Computed values

We ran DFT-r2SCAN on YCu [Cmcm] (on the lattice of YAu) and found that its mean nearest-neighbour (NN) spacing is 2.842 Å and its mean bond length between the Cu site and its 9 nearest neighbours is 2.986 Å.

When InGa2 [I4/mmm] (+2% uniaxial strain along [100]) is calculated with DFT-PBEsol (remark: doubtful: the k-mesh, or the interpolation on it, may be too coarse), the density of states N(E) averaged over approximately E_F ± 0.2 eV is 0.382 states/eV per atom, the ⟨v_F⟩ is 12.12 10⁵ m/s, the elastic strain energy is 1.381 meV atom⁻¹ and the uniaxial tensile stress (negative in compression) is 0.703 GPa.

When the Ti-V-Pt compound TiVPt₁₄ [Imm2, #44] is calculated with SevenNet-0 (machine-learned potential) (remark: without LO-TO splitting), the highest optical phonon frequency at Γ is 159 cm^-1.

When Ge₅Si₈C [R3m, #160] ((0001) biaxial strain, ε = -2%) is calculated with DFT-PBEsol, the density of states N(E) averaged over approximately E_F ± 0.4 eV is 0.103 states/eV per atom, the elastic strain energy is 9.865 meV atom⁻¹ and the ⟨σ_∥⟩ (tension positive) is -4.038 GPa.

When the W-Ni compound WNi [Pmma, #51] is calculated with vdW-DF3-opt1, the density of states N(E) averaged over approximately E_F ± 0.2 eV is 0.750 states/eV per atom and the ⟨v_F⟩ is 3.931 10⁵ m/s.

We ran PET-OMat-S (machine-learned potential) on the Co-Ni-Ru compound CoNi₄Ru₃ [Cmm2, #35] (remark: without LO-TO splitting) and found that its highest optical phonon frequency at Γ is 270 cm^-1.

When PbTa5Ge6 [Cmmm] is calculated with SCAN, the calculated electronic band gap is 0.0 eV.

When Mg7Sn [P-6m2] is calculated with DFT-HSE06, the average volume per atom is 23 Å³/atom.

We ran DFT-r2SCAN on Ca₄Cu₈GaGeAs₆ [I-42m, #121] and found that its E_form is -0.6 eV per atom.

We ran DFT-PBEsol on the lead mercury sulfide PbHg₂S₃ [Cc, #9] and found that its m_e* is 0.30 m0.

We ran DFT-r2SCAN on the zirconium oxide Zr₃O [P6₃22, #182] ((0001) biaxial strain, ε = +0.5%) and found that its calculated electronic band gap is 0.0 eV.

When SnS [P21/m] is calculated with DFT-HSE06, the calculated minimum direct energy gap is 1.314 eV. When SnS (orthorhombic, Pnma) is measured, the smallest direct gap is 1.3 eV.